Calculated properties

Compound & Case & Method & Remark & Activation energy from the adsorbed state [eV] & TS energy relative to isolated reactants [eV] & Energy barrier for the reverse reaction [eV] \\
\hline
hydrogen-terminated silicon (110) with one Si-H bond per top-layer atom & etch step (*Si)(*SiH)2Si(NH2) + H2O(g) → (*Si)(*SiH)Si(NH2)(OH) + *SiH2 (H2O breaking the Si-Si chain bond), 1.25 nm² surface cell & HSE06-D3(BJ)//r2SCAN+rVV10 with a CCSD(T) cluster correction & r2SCAN+rVV10 missed its lab check on barriers & 2.49 & 2.22 & 1.89 \\